formula & case & functional & remark & free energy of reaction (each gas at 1 bar, 25 °C) [eV] & free energy of reaction (each gas at 1 bar, 400 °C) [eV] & free energy of reaction (each gas at 1 bar, 900 °C) [eV] \\
\hline
p-OSG (SiCOH) with 2 CH3 per 3 Si (cell composition Si27C18O45H54) & reaction Si-O + NH3 → Si-NH2 + H-O of one molecule with one Si-O bond, at a typical Si–O–Si linkage of 152°, breaking bond 1.62 Å, target Si bonded to 3 O and 1 C, leaving O to 2 Si & r2SCAN+rVV10 & this method missed its lab check on reaction energies; the glass is a bond-switching model & 1.05 & 1.65 & 2.41 \\
amorphous SiOCN containing 11 atomic percent hydrogen (modeled as Si40O40N18C10H14) & reaction Si-N + HCl → Si-Cl + H-N of one molecule with one Si-N bond, at one Si–N bond (1.72 Å) chosen for its low-lying transition state, where the attacked Si has 1 O and 3 N neighbors and the leaving N has 1 H and 2 Si, at 116° and 116° to the bond & r2SCAN+rVV10 & this method missed its lab check on reaction energies; the glass is a bond-switching model; the attacked bond doesn't fully break & 0.07 & 0.65 & 1.41 \\